Calculated properties

Q: What does LAK on r²SCAN geometries give for an O atom (bonded to 3 In; 3.57 Å from the defect) at interstitial H (charge +1; as a hydroxyl; nearest metals In at 2.5 Å, In at 2.5 Å, In at 2.6 Å, In at 2.7 Å and In at 2.8 Å) in amorphous In₂O₃ (remark: such values missed their lab check; a learned potential made the glass)?
A: The oxygen-17 quadrupolar coupling C_Q is 4.35 MHz.

Q: What does HSE06 on r²SCAN geometries give for an O atom (bonded to 1 In, 1 Ga and 2 Zn at 1.93 to 2.17 Å) in amorphous In-Ga-Zn-O (In:Ga:Zn = 5:1:3) (defect-free, quenched sample 4) (remark: such values missed their lab check; a learned potential made the glass)?
A: The oxygen-17 quadrupolar coupling C_Q is 2.18 MHz.

Q: What does HSE06 on r²SCAN geometries give for an O atom (bonded to 1 In, 1 Ga and 2 Zn at 1.84 to 2.57 Å) in low-density amorphous structure of InGaZnO₄ at 5.24 grams per cubic centimetre (defect-free, quenched sample 1) (remark: such values missed their lab check; a learned potential made the glass)?
A: The oxygen-17 quadrupolar coupling C_Q is 2.47 MHz.

Q: What does LAK on r²SCAN geometries give for an O atom (bonded to 4 Ga; 3.46 Å from the defect) at interstitial H (charge -1; as H on metal; nearest metals Ga at 1.6 Å, Ga at 2.5 Å, Ga at 2.6 Å, Ga at 2.8 Å and Ga at 3.7 Å) in amorphous Ga₂O₃ (remark: such values missed their lab check; a learned potential made the glass; usually not the lowest form at this charge; includes a lasting rearrangement of the glass)?
A: The oxygen-17 quadrupolar coupling C_Q is 2.66 MHz.

Task: estimate the LAK on r²SCAN geometries result for an O atom (bonded to 1 Ga and 2 Zn; 3.78 Å from the defect) at an O vacancy (charge +2; the missing O was bonded to 1 Ga and 3 Zn; nearest metals Ga at 2.1 Å, Zn at 2.2 Å, Zn at 2.4 Å, Zn at 3.1 Å and Zn at 3.1 Å) in a-Ga-Zn-O (cation ratio Ga:Zn = 1:2) (remark: such values missed their lab check; a learned potential made the glass; the sign means little, as η is near 1).
Answer: oxygen-17 quadrupolar coupling C_Q -4.41 MHz

Task: estimate the r²SCAN with semicore states result for an O atom (bonded to 3 In and 1 Ga at 1.82 to 2.48 Å) in a-In-Ga-O (cation ratio In:Ga = 3:1) (defect-free, quenched sample 4) (remark: such values missed their lab check; a learned potential made the glass).
Answer: oxygen-17 quadrupolar coupling C_Q -3.41 MHz

Q: What does HSE06 on r²SCAN geometries give for an O atom (bonded to 3 In; 3.19 Å from the defect) at interstitial H (charge -1; as H on metal; nearest metals Ga at 1.7 Å, In at 1.9 Å, Zn at 2.2 Å, Ga at 3.0 Å and In at 3.4 Å) in amorphous In-Ga-Zn-O (In:Ga:Zn = 3:1:2) (remark: such values missed their lab check; a learned potential made the glass; the structure isn't a minimum in HSE06; usually not the lowest form at this charge)?
A: The oxygen-17 quadrupolar coupling C_Q is 5.99 MHz.

Task: estimate the LAK on r²SCAN geometries result for an O atom (bonded to 2 In, 1 Ga and 1 Zn at 1.84 to 2.21 Å) in amorphous In-Ga-Zn-O (In:Ga:Zn = 2:1:1) (defect-free, quenched sample 4) (remark: such values missed their lab check; a learned potential made the glass).
Answer: oxygen-17 quadrupolar coupling C_Q -2.49 MHz

Q: What does HSE06 on r²SCAN geometries give for an O atom (bonded to 2 In and 2 Ga; 3.55 Å from the defect) at interstitial H (charge +1; as a hydroxyl; nearest metals In at 2.6 Å, In at 2.7 Å, Ga at 2.8 Å, In at 2.8 Å and Ga at 2.9 Å) in a-In-Ga-O (cation ratio In:Ga = 1:1) (remark: such values missed their lab check; a learned potential made the glass)?
A: The oxygen-17 quadrupolar coupling C_Q is 3.02 MHz.

Q: What does HSE06 on r²SCAN geometries give for an O atom (bonded to 1 In, 1 Ga and 1 Zn; 2.90 Å from the defect) at an O vacancy holding one H (charge -1; as H on metal; the missing O was bonded to 1 In and 2 Ga; nearest metals Ga at 1.8 Å, Ga at 1.8 Å, In at 2.1 Å, Ga at 3.6 Å and Ga at 3.6 Å) in amorphous In-Ga-Zn-O (In:Ga:Zn = 2:3:1) (remark: such values missed their lab check; a learned potential made the glass; it may ionize in a larger cell; metals trap two of the electrons, and in HSE06 such forms are almost never as stable as charge +1)?
A: The oxygen-17 quadrupolar coupling C_Q is 3.82 MHz.

Q: What does r2SCAN meta-GGA give for an O atom (bonded to 2 In and 1 Ga; to 3 In and 1 Ga without the defect; 2.19 Å from the defect) at interstitial H (charge -1; as a hydroxyl; nearest metals Ga at 2.4 Å, In at 2.6 Å, In at 2.6 Å, Ga at 2.8 Å and In at 2.9 Å) in a-In-Ga-O (cation ratio In:Ga = 2:1) (remark: such values missed their lab check; a learned potential made the glass; metals trap two of the electrons, and in HSE06 such forms are almost never as stable as charge +1)?
A: The oxygen-17 quadrupolar coupling C_Q is 4.32 MHz and the EFG asymmetry parameter η is 0.38.

Q: What does HSE06 on r²SCAN geometries give for an O atom (of a hydroxyl; neighbours Ga at 1.89 Å (which has 4 O), Ga at 2.00 Å (5 O); H at 0.967 Å; 0.97 Å from the defect) at interstitial H (charge +1; as a hydroxyl; nearest metals Ga at 2.5 Å, Ga at 2.5 Å, Ga at 2.7 Å, Ga at 2.8 Å and Ga at 3.1 Å) in a-In-Ga-O (cation ratio In:Ga = 1:5) (remark: such values missed their lab check; a learned potential made the glass; the sign means little, as η is near 1)?
A: The oxygen-17 quadrupolar coupling C_Q is 7.42 MHz and the EFG asymmetry parameter η is 0.94.

Q: What does HSE06 on r²SCAN geometries give for an O atom (of a hydroxyl; neighbours Zn at 1.97 Å (which has 5 O), In at 2.25 Å (6 O); H at 0.983 Å; 0.98 Å from the defect) at interstitial H (charge +1; as a hydroxyl; nearest metals Ga at 2.3 Å, Zn at 2.5 Å, In at 2.5 Å, Ga at 2.6 Å and Zn at 2.9 Å) in amorphous In-Ga-Zn-O (In:Ga:Zn = 2:1:2) (remark: such values missed their lab check; a learned potential made the glass)?
A: The oxygen-17 quadrupolar coupling C_Q is -4.81 MHz and the EFG asymmetry parameter η is 0.52.

Task: estimate the LAK on r²SCAN geometries result for an O atom (neighbours Ga at 1.80 Å (which has 4 O), In at 2.05 Å (5 O), Zn at 2.18 Å (5 O); 2.7 Å from the defect) at interstitial H (charge -1; as H on metal; nearest metals Zn at 1.6 Å, Ga at 1.8 Å, Zn at 2.8 Å, Zn at 2.9 Å and Ga at 2.9 Å) in amorphous In-Ga-Zn-O (In:Ga:Zn = 1:3:2) (remark: such values missed their lab check; a learned potential made the glass; usually not the lowest form at this charge).
Answer: oxygen-17 quadrupolar coupling C_Q 4.92 MHz and EFG asymmetry parameter η 0.55

Q: What does HSE06 on r²SCAN geometries give for an O atom (bonded to 4 In; 3.27 Å from the defect) at an O vacancy (charge +2; the missing O was bonded to 2 In, 1 Ga and 1 Zn; nearest metals Zn at 2.5 Å, In at 2.8 Å, Ga at 2.8 Å, In at 3.3 Å and In at 3.5 Å) in amorphous In-Ga-Zn-O (In:Ga:Zn = 3:2:1) (remark: such values missed their lab check; a learned potential made the glass; includes a lasting rearrangement of the glass)?
A: The oxygen-17 quadrupolar coupling C_Q is 2.27 MHz.

Q: What does HSE06 on r²SCAN geometries give for an O atom (bonded to 1 In and 3 Zn; 3.98 Å from the defect) at an O vacancy (charge 0; the missing O was bonded to 2 In and 2 Zn; nearest metals In at 1.4 Å, Zn at 2.1 Å, In at 2.7 Å, Zn at 3.2 Å and Zn at 3.3 Å) in a-In-Zn-O (cation ratio In:Zn = 1:3) (remark: such values missed their lab check; a learned potential made the glass; includes a lasting rearrangement of the glass; the sign means little, as η is near 1)?
A: The oxygen-17 quadrupolar coupling C_Q is -1.53 MHz.